{"formula": "MoCo2Pt", "sg": "I-4m2", "case": "(100) face, 7.3 Å film", "xc": "BLYP", "remark": "doubtful: it includes the strain energy of another functional's geometry", "specific surface energy [J m⁻²]": 2.18}